With MACE-MPA-0 (machine-learned potential), we obtain for stannic oxide in P3221 an energy difference ΔE with respect to the P6422 phase of -47.24 meV per atom.